Computed values

r2SCAN meta-GGA predicts that the 11 O atoms (those within 4 Å of the defect) at interstitial H (charge -1; as H on metal; nearest metals Ga at 1.5 Å, Zn at 2.8 Å, Zn at 2.9 Å, Ga at 3.1 Å and Ga at 3.2 Å) in amorphous Ga-Zn oxide (Ga:Zn = 1:1) (remark: not checked against measurements; a learned potential made the glass; usually not the lowest form at this charge; without the cell's charged background, about 0.2 eV higher per unit of positive charge) has an average initial-state O 1s core-level binding energy shift relative to the same atoms in the defect-free structure of -0.28 eV.
rev-vdW-DF2 predicts that an ordered monolayer of the amine C8H19N (R-NH2 → RNH2*, R = octyl) on clean wurtzite ZnO(10-10) (coverage 3.98 molecules nm⁻², 2 per surface cell) (remark: not checked against measurements) has a ΔE_rxn per molecule (vs uncoated surface + gas, negative if favourable) of -1.95 eV and a grafting energy per unit area from the vapour onto the ungrafted surface (negative = favourable) of -7.8 eV/nm².